DFT results

TiZrPb2O6 in Cm, #8 | PBE | hole conductivity effective mass (directional harmonic mean): 0.573 m0 | polycrystalline shear modulus in the Voigt-Reuss-Hill approximation: 27.99 GPa | Young's modulus E in the Hill approximation: 76.87 GPa | νH: 0.373 | vL (polycrystal): 4.267 km/s [lab value: PbZr0.5Ti0.5O3 (alloy): shear modulus 30 GPa (ceramic, sample possibly porous)]
wurtzite BeS in P63mc | SevenNet-0 (machine-learned potential) | E_f: -1.07 eV/atom [lab value: BeS (F-43m): formation enthalpy -56.1 kcal/mol (298 K)]
ZrAl2O5 in Cmcm, #63, biaxially strained by +1% in the (001) plane | r2SCAN | electron band mass: 1.45 m0
Ag4OS in P-43m, #215 | r2SCAN (remark: without LO-TO splitting) | ω_max(Γ): 505 cm-1
TiSiC2 in P3m1, +3% biaxial strain in the (0001) plane | PBEsol | electron band mass: 0.82 m0
FeNi in R-3m, #166 | PET-OMat-S (machine-learned potential) | E − E(C2/m): 11.98 meV per atom
C2Si in P3m1, #156, biaxially strained by -3.6% in the (0001) plane | non-SCC DFTB (tight binding) | volume per atom: 8.6 Å³/atom
Co2Al3 in R-3m | LAK (remark: doubtful: it includes the strain energy of another functional's geometry) | E_f: -0.09 eV/atom
ZrHf2Y in Pmm2, #25 | SevenNet-0 (machine-learned potential) | lowest zone-center optical phonon frequency (negative if imaginary): 42.83 cm-1
PtSe2, freestanding sheet | r2SCAN | electron affinity χ: 4.38 eV
Mn3Co3Sn2 in P4mm | PBEsol (remark: not the ground state) | DOS near EF (about ±0.2 eV): 1.150 states/eV per atom | spin polarisation in the vicinity of the Fermi level: -29.81 % | largest on-site spin moment: 2.631 Bohr magnetons
FePtCoNi in Pmmm | SevenNet-0 (machine-learned potential) | lowest zone-center optical phonon frequency (negative if imaginary): 61.70 cm-1
AlGa5P5Sb in P3m1, #156 | r2SCAN | E_f: -0.45 eV/atom
LiAuGa2 in Fm-3m | SevenNet-0 (machine-learned potential) (remark: without LO-TO splitting) | ω_max(Γ): 244 cm-1
Sn4Cu3Au in Pmma, #51 | vdW-DF-cx | DOS near EF (about ±0.4 eV): 0.340 states/eV per atom
LaYO3 in P-3m1, -0.8% biaxial strain in the (0001) plane | HSE06@PBE | theoretical band-gap energy: 5.73 eV